Within transition-state theory on rev-vdW-DF2//r2SCAN+rVV10, H2O adsorbed on a full inhibitor layer of 2,2,6,6-tetramethyl-3,5-heptanedione (enol) (bound by Hthd + OH* → C11H19O2* + H2O; 1.7 per nm²) on amorphous HfO2 with 6.7 OH/nm² (cell footprint 1.19 nm², gas pressure set to 10 Pa) (remark: r2SCAN+rVV10 missed its lab check on layers' densities and losses; one patch of a glass that a learned potential made) is found to have a base-10 logarithm of the equilibrium fractional coverage of the intact adsorbate at 250 °C, without reactions of -3.4. Bis(N,N'-diisopropylacetamidinato)cobalt adsorbed on a full inhibitor layer of (dimethylamino)trimethylsilane (bound by SiMe3(NMe2) + H* → SiC3H9* + C2H7N; 0.7 per nm²) on SiOCH model surface of methylated a-SiO2 (2.8 Si-CH3/nm², 1.4 OH/nm²) (cell footprint 1.45 nm², gas pressure set to 10 Pa) was studied in transition-state theory on ωB97M-V//r2SCAN+rVV10 (remark: not checked against measurements; one patch of a glass that a learned potential made; the slab may have a lower form; with estimated vibrations), where its base-10 logarithm of the equilibrium fractional coverage of the intact adsorbate at 250 °C, without reactions equals -7.4. WF6 adsorbed on a full inhibitor layer of aniline (bound by aniline → C6H6N* + ½ H2; 2.7 per nm²), less one molecule per cell, on clean W(110) (cell footprint 1.48 nm², gas pressure set to 10 Pa) was studied in transition-state theory on optB88-vdW//r2SCAN+rVV10 (remark: not checked against measurements; with estimated vibrations), where its base-10 logarithm of the equilibrium fractional coverage of the intact adsorbate at 400 °C, without reactions equals 0.0. Within transition-state theory on rev-vdW-DF2//r2SCAN+rVV10, HfCl4 adsorbed on a full inhibitor layer of thiophene (bound by thiophene → C4H3S* + ½ H2; 4.7 per nm²), less one molecule per cell, on clean Cu(111) (cell footprint 1.48 nm², gas pressure set to 10 Pa) (remark: not checked against measurements; the inhibitors move aside, over an unknown barrier; with estimated vibrations) is found to have a base-10 logarithm of the equilibrium fractional coverage of the intact adsorbate at 250 °C, without reactions of -10.4. MoCl5 adsorbed on a full inhibitor layer of diethyl disulfide (bound by Et2S2 → 2 C2H5S*; 2.8 per nm²) on TiN(100) (clean surface) (cell footprint 1.78 nm², gas pressure set to 10 Pa) was studied in transition-state theory on rev-vdW-DF2//r2SCAN+rVV10 (remark: not checked against measurements; its electronic state is in doubt; the adsorbed precursor is ionized, so this holds only at about one per cell; with estimated vibrations), where its base-10 logarithm of the equilibrium fractional coverage of the intact adsorbate at 400 °C, without reactions equals -5.1. Within transition-state theory on r2SCAN+rVV10, RuO4 adsorbed on a full inhibitor layer of diethyl sulfide (bound by Et2S → C2H5S* + C2H5*; 2.5 per nm²) on clean Ru(0001) (cell footprint 1.57 nm², gas pressure set to 10 Pa) (remark: not checked against measurements; the adsorbed precursor has a lower state, perhaps behind a barrier; the inhibitors move aside, over an unknown barrier; with estimated vibrations) is found to have a base-10 logarithm of the equilibrium fractional coverage of the intact adsorbate at 250 °C, without reactions of 0.0. HfCl4 adsorbed on a full inhibitor layer of pinacolborane (bound by HBpin + H* → BC6H12O2* + H2; 1.7 per nm²) on amorphous Si3N4 with 4.3 NH2 and 4.3 NH per 100 Å² of surface (cell footprint 1.16 nm², gas pressure set to 10 Pa) was studied in transition-state theory on r2SCAN+rVV10 (remark: not checked against measurements; one patch of a glass that a learned potential made; the slab has a lower form; with estimated vibrations), where its base-10 logarithm of the equilibrium fractional coverage of the intact adsorbate at 250 °C, without reactions equals 0.0. MoO2Cl2 adsorbed on a full inhibitor layer of aniline (bound by aniline + OH* → C6H6N* + H2O; 3.6 per nm²) on native oxide of Co metal (wurtzite CoO(0001) model, 5.7 bridging OH groups per nm²) (cell footprint 1.40 nm², gas pressure set to 10 Pa) was studied in transition-state theory on optB88-vdW//r2SCAN+rVV10 (remark: not checked against measurements; this method nearly closes the oxide's gap; with estimated vibrations), where its base-10 logarithm of the equilibrium fractional coverage of the intact adsorbate at 400 °C, without reactions equals 0.0. Within transition-state theory on rev-vdW-DF2//r2SCAN+rVV10, tetrakis(dimethylamido)hafnium adsorbed on a full inhibitor layer of butanethiol (bound by BuSH → C4H9S* + H*; 3.6 per nm²) on CoSi2(111) terminating in a Si-Co-Si sandwich layer, without adsorbates (cell footprint 1.10 nm², gas pressure set to 10 Pa) (remark: not checked against measurements; with estimated vibrations) is found to have a base-10 logarithm of the equilibrium fractional coverage of the intact adsorbate at 250 °C, without reactions of -9.0. Within transition-state theory on optB88-vdW//r2SCAN+rVV10, H2O adsorbed on a full inhibitor layer of acetic acid (bound by AcOH → C2H3O2* + H*; 3.2 per nm²) on clean TiSi2(001) with the C54 structure (cell footprint 1.57 nm², gas pressure set to 10 Pa) (remark: r2SCAN+rVV10 missed its lab check on layers' densities and losses; includes a rearrangement of the surface; the slab has a lower form) is found to have a base-10 logarithm of the equilibrium fractional coverage of the intact adsorbate at 250 °C, without reactions of -4.7. Bis(ethylcyclopentadienyl)ruthenium adsorbed on a full inhibitor layer of (dimethylamino)trimethylsilane (bound by SiMe3(NMe2) + H* → SiC3H9* + C2H7N; 2.7 per nm²) on amorphous MoO3 with 4.1 OH per nm² (a model of molybdenum's native oxide) (1.46 nm² cell, gas at 10 Pa) was studied in transition-state theory on r2SCAN+rVV10 (remark: not checked against measurements; one patch of a glass that a learned potential made; with estimated vibrations), where its base-10 logarithm of the equilibrium fractional coverage of the intact adsorbate at 250 °C, without reactions equals -7.7. Within transition-state theory on rev-vdW-DF2//r2SCAN+rVV10, H2 adsorbed on amorphous Ta2O5 with 4.7 OH/nm² after ruthenocene reacts as O-H* + RuCp2 → O-Ru(C5H5)* + CpH (cell footprint 1.27 nm², gas pressure set to 10 Pa) (remark: not checked against measurements; a bond of the adsorbed molecule is much longer than in the gas; one patch of a glass that a learned potential made; the reference surface relaxed to a lower form; the slab has a lower form) is found to have a base-10 logarithm of the equilibrium fractional coverage of the intact adsorbate at 250 °C, without reactions of -7.5. H2 adsorbed on a full inhibitor layer of acetic acid (bound by AcOH + OH* → C2H3O2* + H2O; 3.8 per nm²) on model Ru native oxide: disordered RuO2 overlayer on Ru(0001), 3.8 OH per nm² (cell footprint 1.57 nm², gas pressure set to 10 Pa) was studied in transition-state theory on rev-vdW-DF2//r2SCAN+rVV10 (remark: r2SCAN+rVV10 missed its lab check on layers' densities and losses; its electronic state is in doubt; one patch of a glass that a learned potential made), where its base-10 logarithm of the equilibrium fractional coverage of the intact adsorbate at 250 °C, without reactions equals -9.8. Within transition-state theory on r2SCAN+rVV10, tricarbonyl(cycloheptatriene)molybdenum adsorbed on clean Co(0001) (cell footprint 0.84 nm², gas pressure set to 10 Pa) is found to have a base-10 logarithm of the equilibrium fractional coverage of the intact adsorbate at 250 °C, without reactions of 0.0. Within transition-state theory on optB88-vdW//r2SCAN+rVV10, H2O adsorbed on a full inhibitor layer of pyridine (bound by pyridine → C5H4N* + ½ H2; 4.2 per nm²) on clean Pt(111) (cell footprint 1.67 nm², gas pressure set to 10 Pa) (remark: r2SCAN+rVV10 missed its lab check on layers' densities and losses) is found to have a base-10 logarithm of the equilibrium fractional coverage of the intact adsorbate at 250 °C, without reactions of -8.1.